At the r²SCAN level, slip by 1/3[-12-10] on (10-10) in GaN (P63mc) (between atomic planes 1.84 Å apart, with 10×10²⁰ free electrons per cm³) shows a magnitude of the slip displacement vector of 3.184 Å. According to r²SCAN, the γ-line for a rigid shift of 1/2[110] on the (001) plane of Co1 Si2 (Fm3̄m) (glide plane in the 1.33 Å interlayer gap) has a magnitude of the slip displacement vector of 3.759 Å. At the r²SCAN level, slip by 1/2[1-10] on (111) in Ir (Fm-3m) shows a magnitude of the slip displacement vector of 2.719 Å. At the r²SCAN level, the γ-line for a rigid shift of 1/6[112̄] on the (111) plane of S1 Zn1 (F4̄3m) (glide set, electron-doped to 2×10²⁰ e⁻/cm³) shows a magnitude of the slip displacement vector of 2.201 Å. According to r²SCAN, the γ-line for a rigid shift of 1/6[112̄] on the (111) plane of In1 P1 (F4̄3m) (glide-set slip next to an existing ISF, twinning path) has a magnitude of the slip displacement vector of 2.412 Å. At the r²SCAN level, the γ-line for a rigid shift of 1/6[112̄] on the (111) plane of Ga1 P1 (F4̄3m) (glide set, free-hole concentration of 2×10²⁰ cm⁻³) shows a magnitude of the slip displacement vector of 2.226 Å. According to r²SCAN, the γ-line for a rigid shift of 1/3[11̄00] on the (0001) plane of Re (P6₃/mmc) (biaxially compressed by 2% in the plane) has a magnitude of the slip displacement vector of 1.561 Å. At the r²SCAN level, the γ-line for a rigid shift of 1/6[112̄] on the (111) plane of Se1 Zn1 (F4̄3m) (glide-set slip next to an existing ISF, twinning path) shows a magnitude of the slip displacement vector of 2.313 Å. According to r²SCAN, the γ-line for a rigid shift of 1/2[11̄0] on the (111) plane of Cd1 Te1 (F4̄3m) (shuffle plane, n-type with a carrier density of 2×10²⁰ cm⁻³) has a magnitude of the slip displacement vector of 4.637 Å. At the r²SCAN level, the γ-line for a rigid shift of 1/6[112̄] on the (111) plane of Rh (Fm3̄m) (ε_∥ = +2% (biaxial, in-plane, tension positive)) shows a magnitude of the slip displacement vector of 1.583 Å. According to r²SCAN, the γ-line for a rigid shift of 1/6[112̄] on the (111) plane of Pd (Fm3̄m) (ε_zz = +3% (z ∥ plane normal), enthalpy at the corresponding fixed σ_zz) has a magnitude of the slip displacement vector of 1.596 Å. At the r²SCAN level, the γ-line for a rigid shift of 1/3[21̄1̄0] on the (0001) plane of As1 Ga1 (P6₃mc) (cut between bilayers, i.e. shuffle set) shows a magnitude of the slip displacement vector of 3.994 Å. At the r²SCAN level, slip by [010] on (001) in IrSi (Pnma) (between atomic planes 0.80 Å apart, axes b < a < c) shows a magnitude of the slip displacement vector of 3.259 Å. According to r²SCAN, the γ-line for a rigid shift of 1/3[1̄21̄0] on the (101̄0) plane of Si (P6₃/mmc) (narrowly spaced planes, interplanar spacing 1.11 Å) has a magnitude of the slip displacement vector of 3.832 Å. At the r²SCAN level, the γ-line for a rigid shift of 1/2[11̄0] on the (111) plane of C (Fd3̄m) (shuffle plane, n-type with a carrier density of 10×10²⁰ cm⁻³) shows a magnitude of the slip displacement vector of 2.517 Å. At the r²SCAN level, slip by 1/3[-12-10] on (10-10) in Ti (P63/mmc) (under 2% compressive biaxial strain in the plane) shows a magnitude of the slip displacement vector of 2.877 Å. At the r²SCAN level, the γ-line for a rigid shift of 1/6[112̄] on the (111) plane of Au1 Cu1 (P4/mmm) shows a magnitude of the slip displacement vector of 1.518 Å. According to r²SCAN, the γ-line for a rigid shift of 1/6[112̄] on the (111) plane of Al1 As1 (F4̄3m) (glide set, free-hole concentration of 2×10²⁰ cm⁻³) has a magnitude of the slip displacement vector of 2.318 Å. At the r²SCAN level, the γ-line for a rigid shift of 1/3[1̄21̄0] on the (101̄0) plane of Ru (P6₃/mmc) (biaxially compressed by 2% in the plane) shows a magnitude of the slip displacement vector of 2.650 Å. At the r²SCAN level, the γ-line for a rigid shift of 1/3[1̄21̄0] on the (101̄0) plane of Al1 N1 (P6₃mc) (glide plane in the 1.79 Å interlayer gap) shows a magnitude of the slip displacement vector of 3.107 Å. According to r²SCAN, the γ-line for a rigid shift of 1/2[11̄0] on the (111) plane of C1 Ta1 (Fm3̄m) has a magnitude of the slip displacement vector of 3.155 Å. At the r²SCAN level, slip by 1/6[11-2] on (111) in Ge (Fd-3m) (in the glide set, with 10×10²⁰ free electrons per cm³) shows a magnitude of the slip displacement vector of 2.318 Å. According to r²SCAN, the γ-line for a rigid shift of 1/3[21̄1̄0] on the (011̄1) plane of B2 Zr1 (P6/mmm) (glide plane in the 1.45 Å interlayer gap) has a magnitude of the slip displacement vector of 3.167 Å. According to r²SCAN, the γ-line for a rigid shift of 1/3[21̄1̄0] on the (011̄2) plane of Al2 O3 (R3̄c) (glide plane in the 1.35 Å interlayer gap) has a magnitude of the slip displacement vector of 4.759 Å. According to r²SCAN, the γ-line for a rigid shift of 1/2[11̄0] on the (111) plane of Te1 Zn1 (F4̄3m) (shuffle set, ε_xx = ε_yy = +2% with x and y in the slip plane) has a magnitude of the slip displacement vector of 4.410 Å. According to r²SCAN, slip by 1/2[1-10] on (111) in NbC (Fm-3m) has a magnitude of the slip displacement vector of 3.169 Å. According to r²SCAN, shear displacement by [0001] across the (112̄0) plane in B2 Hf1 (P6/mmm) (glide plane in the 1.57 Å interlayer gap) has a magnitude of the slip displacement vector of 3.480 Å. At the r²SCAN level, slip by 1/3[2-1-10] on (0001) in SiC (P63mc) (4H polytype, in the shuffle set, under 2% tensile biaxial strain in the plane) shows a magnitude of the slip displacement vector of 3.139 Å. At the r²SCAN level, slip by 1/2[1-11] on (110) in V (Im-3m) shows a magnitude of the slip displacement vector of 2.583 Å. At the r²SCAN level, the γ-line for a rigid shift of 1/3[1̄21̄0] on the (101̄0) plane of Hf (P6₃/mmc) (ε_∥ = +2% (biaxial, in-plane, tension positive)) shows a magnitude of the slip displacement vector of 3.262 Å. According to r²SCAN, slip by 1/6[11-2] on (111) in CdSe (F-43m) (in the glide set, beside an intrinsic fault, as in twinning) has a magnitude of the slip displacement vector of 2.504 Å. At the r²SCAN level, the γ-line for a rigid shift of 1/2[110] on the (001) plane of Cu3 Pd1 (Pm3̄m) (glide plane in the 1.84 Å interlayer gap) shows a magnitude of the slip displacement vector of 2.597 Å.